Compound & Space group & Method & V/N [A^3/atom] \\
\hline
orthorhombic Lu$_{2}$CrSbO$_{7}$ & Imma & r²SCAN+U & 11.7 \\
SiAsTe3 & R-3 & HSE06 hybrid DFT & 35.2 \\
orthorhombic ordered Sc$_{2}$Se$_{0.5}$S$_{2.5}$ & Pmmm & r²SCAN+rVV10 & 21.9 \\
orthorhombic BaMgHgSb$_{2}$ & Pnma & HSE06+D3 & 29.6 \\